CCSD(T)//ωB97X-D3(BJ) run on reaction SiFBr₂I(g) + e⁻ → SiFBrI⁺(g) + Br⁻(g) + e⁻ (remark: not checked against measurements) finished: minimum energy thermochemically required for the reaction at 0 K = 8.27 eV
r²SCAN run on interstitial H in amorphous In-Ga-Zn oxide (In:Ga:Zn = 2:3:1), mean over O sites bonded to 4 In (remark: a learned potential made the glass; not checked against measurements) finished: energy relative to the average O site, charge +1 = 0.17 eV
r²SCAN run on gallium nitride in P6₃mc, substitutional Sc on the Ga site at the (101̄0) IDB*, charge state 0 finished: QTAIM charge of Sc in the site adjacent to the fault plane = 1.90 e, d_min(Sc–X) at the site nearest the fault plane, X = any neighboring atom = 2.045 angstrom, Bader charge on Sc in the bulk-like region far from the fault = 1.90 e, dNN(Sc) far from the fault = 2.053 angstrom, defect relaxation volume away from the fault, in the bulk-like region = 5.7 Å^3
HSE06-D3(BJ)//r²SCAN+rVV10 run on a-Si₃N₄ surface bearing 4.3 NH₂ groups and 4.3 NH groups per nm², tetrakis(dimethylamido)titanium adsorbed on a full inhibitor layer of acetic acid (bound by AcOH + NH2* → C2H3O2* + NH3; 4.3 per nm²), 1.16 nm² supercell (remark: not checked against measurements; one patch of a glass that a learned potential made; the slab has a lower form) finished: adsorption energy for molecular (undissociated) adsorption, negative if favourable = -0.84 eV
scalar-relativistic r²SCAN run on isolated Al⁰–Sn⁰ atom pair, lowest state found, E_int/Vnn, with Vnn the nuclear repulsion energy (remark: not checked against measurements) finished: screening function Φ(R = 0.6 Å) = 0.0458, screening function Φ(R = 0.7 Å) = 0.0332, screening function Φ(R = 0.8 Å) = 0.0237, screening function Φ(R = 0.9 Å) = 0.0165, screening function Φ(R = 1 Å) = 0.0115, screening function Φ(R = 1.1 Å) = 0.00820
ωB97M-V/SMD//B3LYP-D4 run on splitting of GeCl₂(OH)-OGeH₃ (GeO₂ model cluster) at the Ge–O bond by H₂O₂ (its O–O bond remaining unbroken) under aqueous conditions, associative attack at 1 molar etchant, with 3 more water molecules included explicitly (remark: this method missed its lab check) finished: activation free energy at 25 °C (largest rise from the reactants or any earlier minimum) = 55.2 kJ/mol, log10 k (Eyring, per bond, k in s⁻¹, 25 °C, 1 M etchant) = 3.1, base-10 logarithm of the second-order rate constant per bond in L/(mol·s) from the Eyring equation at 25 °C and infinite dilution = 3.1
binary-encounter-Bethe (BEB) theory on Hartree-Fock orbitals with an ωB97M-V threshold run on gaseous MoH(CO)3, name: tricarbonylhydridomolybdenum (remark: not checked against measurements; Hartree-Fock's electronic state may differ from DFT's) finished: total electron-impact ionization cross section at the peak = 13.2 Å², incident electron energy at maximum ionization cross section = 86 eV
PBEsol on HSE06 geometries run on 4H-SiC in P63mc, Mg on Si's site next to interstitial H, 4H polytype, charge +1, spin 1, on the quasi-cubic site of Si, about Cs symmetry, nucleus: Si with 4 C at 1.85 to 1.90 Å, 3.74 Å from the atom with the most spin (remark: the isotropic part lacks core polarization) finished: ²⁹Si isotropic hf coupling (Axx + Ayy + Azz)/3 = 6.39 MHz, ²⁹Si dipolar hyperfine coupling T (A∥ = a_iso + 2T) = 0.16 MHz
PBE0-D3(BJ)//ωB97X-D3(BJ) run on gas-phase dissociative ionization e⁻ + tBuNH2 → NHtBu + H⁺ + 2 e⁻, parent molecule: tert-butylamine finished: minimum energy thermochemically required for the reaction at 0 K = 17.74 eV
r²SCAN run on cobalt disilicide in Fm3̄m, free-standing (110) nanofilm (thickness 0.75 nm), slab of 4 atomic layers, ordered F adlayer (5 atoms/nm²) on the top surface, 300 K, transport along [001] (remark: not checked against measurements) finished: G_ball/W (ΔEF = -0.2 eV) = 3.34 G₀/nm, G_ball/W (ΔEF = -0.1 eV) = 3.40 G₀/nm, G_ball/W (ΔEF = +0.1 eV) = 3.16 G₀/nm, G_ball/W (ΔEF = +0.2 eV) = 2.98 G₀/nm
PW6B95-D3(BJ)//ωB97X-D3(BJ) run on intermediate in the addition reaction WO₂Cl₂ + HCHO → W(HCOO)(OH)Cl₂ in the gas phase, singlet, whose only reacting bonds are the old H-C and the new C-O (remark: not checked against measurements; strong spin-orbit coupling is left out) finished: enthalpy at 298 K with respect to the infinitely separated reactants = -32.9 kJ/mol
scalar-relativistic ωB97M-V run on an isolated pair of neutral S and Ti atoms, lowest electronic state found, relative to the separate atoms (remark: not checked against measurements) finished: pair interaction energy at an interatomic distance of 0.45 Å = 1041.5 eV, pair interaction energy at an interatomic distance of 0.5 Å = 781.0 eV, pair interaction energy at an interatomic distance of 0.6 Å = 468.2 eV, pair interaction energy at an interatomic distance of 0.7 Å = 299.2 eV, pair interaction energy at an interatomic distance of 0.8 Å = 187.2 eV, pair interaction energy at an interatomic distance of 0.9 Å = 114.2 eV
HSE run on Si dangling bond (backed by two Si and one O) with P in place of the Si near the interface of HfO2/SiO2 on Si(001), d = 0.6 Å into Si, interface 1: upper Si(001)/SiO₂ (remark: one site in one model; not checked against measurements) finished: passivation reaction energy (negative if exothermic) exchanging atoms with black P and Si (Fermi level at mid-gap of Si) = -0.37 eV
rev-vdW-DF2 run on graphene-supported Ag_6 cluster, no reaction with the surface (remark: the same calculation in r2SCAN+rVV10 missed its lab check) finished: energy of the heaped or upright form less the flat-lying form = 0.20 eV
transition-state theory with Eckart tunneling on ωB97M-V//ωB97X-D3(BJ) run on the gas-phase ligand exchange MoCl4 + SiH3N(CH3)2 → Mo(N(CH3)2)Cl3 + SiH3Cl (remark: not checked against measurements; overstated, as the saddle lies below the reactants) finished: common logarithm of the limiting high-pressure reaction probability per collision at 100 °C = -5.3, common logarithm of the limiting high-pressure reaction probability per collision at 200 °C = -5.5, common logarithm of the limiting high-pressure reaction probability per collision at 300 °C = -5.6, common logarithm of the limiting high-pressure reaction probability per collision at 400 °C = -5.7
scalar-relativistic PBE0 run on isolated Br⁰–Re⁰ atom pair, lowest state found, referenced to the free atoms (remark: not checked against measurements; lacks spin-orbit coupling, which matters here) finished: pair interaction energy at an interatomic distance of 1.8 Å = 2.700 eV, pair interaction energy at an interatomic distance of 2 Å = -1.248 eV, pair interaction energy at an interatomic distance of 2.2 Å = -2.530 eV
r²SCAN+rVV10 run on clean Ge-terminated Si(001)-(2×1), reaction Ga (adatom) + Ge (top layer) → Ga (top layer) + Ge (adatom) (incorporation of an adatom), 2.36 nm² surface cell (remark: not checked against measurements) finished: energy of incorporation, negative when favorable = 0.01 eV
HSE06 on r²SCAN geometries run on amorphous gallium zinc oxide with an atomic Ga:Zn ratio of 1:2, O atom (bonded to 2 Ga and 2 Zn; 2.80 Å from the defect) at interstitial H (charge +1; as a hydroxyl; nearest metals Zn at 2.3 Å, Ga at 2.4 Å, Ga at 2.8 Å, Zn at 3.0 Å and Zn at 3.1 Å) (remark: such values missed their lab check; a learned potential made the glass; includes a lasting rearrangement of the glass) finished: C_Q (e²qQ/h) of ¹⁷O = -2.74 MHz
CCSD(T)//ωB97X-D3(BJ) run on Cl-loss channel forming SiHBrI⁻ in DEA to gaseous SiHClBrI (remark: not checked against measurements) finished: minimum energy thermochemically required for the reaction at 0 K = 1.83 eV
PBE0-D3(BJ)//ωB97X-D3(BJ) run on dissociative (e,2e) ionization of gas-phase Ni(CO)₂(PF₃) to PF₃⁺ and neutral Ni(CO)₂ (remark: not checked against measurements) finished: minimum energy thermochemically required for the reaction at 0 K = 12.50 eV
ωB97M-V/SMD//B3LYP-D4 run on NH₂O⁻-induced Si–Si cleavage of Si(SiH₃)₂(OH)-SiH₃ in water (cluster model for Si), associative attack at 1 molar etchant, with 3 more water molecules included explicitly (remark: this method missed its lab check) finished: electronic energy change from the isolated reactants to the product complex = -156.8 kJ/mol
ωB97X-D3(BJ) run on gaseous Pt(CO)3(PH3)⁻, doublet, in loosely held pieces, anion of: tricarbonyl(phosphine)platinum finished: minimum Pt-C distance = 1.908 angstrom, internuclear separation R(Pt–P) = 4.243 angstrom
rev-vdW-DF2 run on H₂(ads) → 2 H(ads) on Ru(0001) (remark: not checked against measurements) finished: ΔrE for separately adsorbed species = -0.71 eV
HSE run on polar orthorhombic (Pca21) HfO2 with Zr on 75% of the cation sites, stress-free, one quasi-random Zr24Hf8O64 cell finished: theoretical E_gap (counting any defect levels) = 5.65 eV